Calculated properties

Formula, Symmetry, Case, Theory, Remark, Result
SrCaSb, I4/mmm, -, r2SCAN meta-GGA, -, lowest optical phonon at the zone centre (negative if imaginary) 66.62 cm⁻¹
Hf₃Cu₂Ag, Cmm2, -, DFT-LDA, -, density of states within about 0.4 eV of the Fermi level 0.523 states/eV per atom
ordered Hf₀.₅Zr₀.₅S₁.₅Se₀.₅, Pm, -, rVV10, -, formation energy -1.6 eV/atom
Al2TaNbO8, Imm2, -, PBEsol0+SOC, -, calculated band gap 4.7 eV
ZrPd₂P₂, P3̄m1, -, r2SCAN meta-GGA, -, volume 17 Å³/atom
ZnSiO3, Ibam, -, HSE12s, -, calculated band gap 5.8 eV
Cu3PtNi2, P3m1, -, LAK, -, density of states within about 0.2 eV of the Fermi level 0.606 states/eV per atom; spin polarisation near the Fermi level -52.60 %; largest spin moment on one atom 0.804 μB
RuRh₂Zn, I4̄m2, -, DFT (PBEsol), -, density of states within about 0.2 eV of the Fermi level 0.992 states/eV per atom; mean Fermi velocity 3.371 10⁵ m/s; shear modulus (Hill average) 101.9 GPa; Young's modulus (Hill average) 269.6 GPa; elastic constant C11 349.7 GPa; elastic constant C12 216.5 GPa
AgTlS, Pnma, -, r2SCAN meta-GGA, -, density 7.838 g/cm³; mean distance to the nearest neighbour 2.721 Å; lattice constant a 9.233 Å; lattice constant b 4.399 Å; lattice constant c 7.183 Å; mean distance from the S site to its 4 nearest neighbours 2.670 Å
IrRh, I4₁/amd, -, r2SCAN meta-GGA, -, volume 14 Å³/atom
ordered MgS₀.₅Se₀.₅, R3̄m, -0.5% biaxial strain in the (0001) plane, r2SCAN meta-GGA, -, volume 19 Å³/atom
C54-TiSi₂, -, -, r2SCAN meta-GGA, without LO-TO splitting, highest zone-center phonon frequency 438 cm-1
CuAlSO, P2/m, -, LDA+U, doubtful: it includes the strain energy of another functional's geometry, energy of mixing from CuAlO2 and CuAlS2 in the R-3m structure 202.8 meV/atom
ordered Mg₀.₄Cd₀.₆S₀.₈Se₀.₂, Imm2, -0.75% biaxial strain in the (001) plane, BLYP, -, volume 27 Å³/atom
ScCuSi, P6₃/mmc, +1.6% biaxial strain in the (0001) plane, HSE06 hybrid DFT, -, "density of states within about 0.2 eV of the Fermi level 0.265 states/eV per atom; energy relative to the unstrained cell 6.209 meV/atom; mean in-plane stress, positive in tension 3.891 GPa"
AgAlTe₂, P4₂/m, -, vdW-DF3-opt1, without LO-TO splitting, highest zone-center phonon frequency 353 cm-1